Calculated properties

| formula | system | theory | remark | EB(Si 2p, with defect) − EB(Si 2p, same atom without defect) [eV] |
|---|---|---|---|---|
| SiO2/Si(001) (model 2) | Si atom (bonded to 1 H at 1.71 Å and 4 Si at 2.33 to 2.51 Å; bonded to the added H; 8.1 Å into the Si from the interface) at interstitial H (charge -1; 9.1 Å into the Si from the interface) in a stack | HSE06 ΔSCF | atoms' shifts narrowly missed their lab check; one small model of the interface; the frozen core made Si's shifts 12% too large in test molecules | -0.46 |